Hf₂ZrO (space group Cc), +0.5% equibiaxial strain in (001) by r²SCAN => DOS within ~0.2 eV of E_F 0.307 states/eV per atom, E_strained − E_unstrained 0.796 meV per atom, half-trace of the in-plane stress tensor (compression negative) 1.427 GPa
TaRuCo₂ (space group P4/mmm) by BEEF-vdW => DOS within ~0.2 eV of E_F 1.065 states/eV per atom, avg. Fermi velocity v_F 3.105 10⁵ m/s
NbRh (space group P2/m) by BLYP => DOS within ~0.2 eV of E_F 0.999 states/eV per atom
Gd₂Fe₂O₃Se₂ (space group I4/mmm) by r²SCAN => DOS within ~0.2 eV of E_F 0.233 states/eV per atom, spin polarisation near the Fermi level -99.86 %, highest spin moment of any atom 6.866 Bohr magnetons
Ni3SbI3 (space group Pm) by PBEsol => DOS within ~0.2 eV of E_F 0.840 states/eV per atom
plutonium disilicide (space group P6/mmm) by PBEsol (remark: not the ground state) => DOS within ~0.2 eV of E_F 2.379 states/eV per atom, avg. Fermi velocity v_F 1.266 10⁵ m/s, spin polarisation near the Fermi level 71.71 %, highest spin moment of any atom 4.786 Bohr magnetons
α-molybdenum monoboride, -1.5% uniaxial strain parallel to [001] by optB88-vdW => DOS within ~0.2 eV of E_F 0.334 states/eV per atom
NbCu2 (space group P6/mmm) by PBEsol => DOS within ~0.2 eV of E_F 0.303 states/eV per atom, avg. Fermi velocity v_F 5.499 10⁵ m/s, Hill-averaged shear modulus G_H 90.56 GPa, polycrystalline Young's modulus (Hill) 233.6 GPa, elastic stiffness constant C11 331.3 GPa, elastic stiffness constant C12 119.1 GPa
VMo₂S₄ (space group C2/m) by PBEsol => DOS within ~0.2 eV of E_F 0.560 states/eV per atom, spin polarisation near the Fermi level -11.76 %, highest spin moment of any atom 1.254 Bohr magnetons
YAgSi (space group P6̄2m), same cell size and shape as LuAgSi by LDA => DOS within ~0.2 eV of E_F 0.166 states/eV per atom
Fe₂Pd₃Ni₃ (space group Pmmm), -3% biaxial strain parallel to (001), zero out-of-plane strain by HISS => DOS within ~0.2 eV of E_F 0.239 states/eV per atom, spin polarisation near the Fermi level -21.03 %, highest spin moment of any atom 3.509 Bohr magnetons
Cu₂InSn (space group Pmc2₁) by MS1 (remark: doubtful) => DOS within ~0.2 eV of E_F 0.335 states/eV per atom